Computed values

transition-state theory on CCSD(T)//PBE0-D3(BJ) run on gas-phase reaction SiCl4 + HF → SiFCl3 + HCl (remark: not checked against measurements; the barrier from the reactants' complex may be much higher) finished: log10 of the reaction frequency per molecule (s⁻¹) in 100 Pa of co-reactant at 200 °C = -11.2, log10 of the reaction frequency per molecule (s⁻¹) in 100 Pa of co-reactant at 300 °C = -8.6, log10 of the reaction frequency per molecule (s⁻¹) in 100 Pa of co-reactant at 400 °C = -6.8
scalar-relativistic r²SCAN run on isolated neutral Ge–Mo diatomic system, lowest-energy electronic state found finished: energy of the next electron configuration found above the lowest at 0.3 Å separation = 0.43 eV, energy of the next electron configuration found above the lowest at 0.35 Å separation = 0.43 eV, energy of the next electron configuration found above the lowest at 0.4 Å separation = 0.43 eV, energy of the next electron configuration found above the lowest at 0.45 Å separation = 0.45 eV, energy of the next electron configuration found above the lowest at 1.1 Å separation = 0.46 eV, energy of the next electron configuration found above the lowest at 1.2 Å separation = 0.37 eV